DFT results

When a two-dimensional structure of SnTiF$_{8}$ (Cmmm) (2 layers) is calculated with PBE+D3(BJ), the computed band gap is 3.71 eV.